DFT results

compound	symmetry	theory	remark	energy of mixing from Ga3AlP3Sb and In3AlP3Sb in the Pmm2 structure [meV/atom]
InGa5Al2P6Sb2	Fmm2	SCAN	doubtful: it includes the strain energy of another functional's geometry	1.581